| formula | space group | theory | result |
|---|---|---|---|
| Ti3F6Br5Cl | C2 | PBE+D3(BJ) | mean distance from Cl to its nearest neighbour 2.244 Å; mean distance from Br to its nearest neighbour 2.401 Å |
| TiBr3Cl | C2 | r2SCAN+D3(BJ) | mean distance from Cl to its nearest neighbour 2.375 Å; mean distance from Br to its nearest neighbour 2.399 Å |
| TaYBr4Cl4 | P2 | PBE+D3(BJ) | mean distance from Cl to its nearest neighbour 2.382 Å; mean distance from Br to its nearest neighbour 2.572 Å |
| Cd2Bi2O4BrCl | Pm | PBE+D3(BJ) | mean distance from Cl to its nearest neighbour 2.560 Å; mean distance from Br to its nearest neighbour 2.645 Å |
| CsGeBrCl2 | Cm | r2SCAN | mean distance from Cl to its nearest neighbour 2.356 Å; mean distance from Br to its nearest neighbour 2.602 Å |
| ordered RbAuI1.5Cl1.5 | P1 | r2SCAN | mean distance from Cl to its nearest neighbour 2.326 Å |